First-principles data

Formula, Case, Method, Remark, Change in peak tensile stress relative to the pristine grain boundary [%]
Zr substituting for Ni at the Σ5 (310)[001] symmetric tilt grain boundary in CsCl-type NiAl, "0.52 nm² of boundary per Zr atom, tensile test along the boundary normal at T = 0 K, in-plane lattice constants held fixed, 112-site bicrystal, shortest in-plane dimension 5.7 Å, boundary separation 13 Å", RPBE, not checked against measurements; too small to tell from the scatter between runs, -9.6
Ni solute occupying a host-atom site in the Σ5 (210)/[001] symmetric tilt GB of fcc Cu, "0.14 nm² of boundary per Ni atom, tensile test along the boundary normal at T = 0 K, in-plane lattice constants held fixed, 30-site bicrystal, shortest in-plane dimension 3.6 Å, boundary separation 12 Å", r2SCAN, "not checked against measurements; the boundary hardly binds this guest, so it's unlikely to reach this coverage; too small to tell from the scatter between runs", -0.8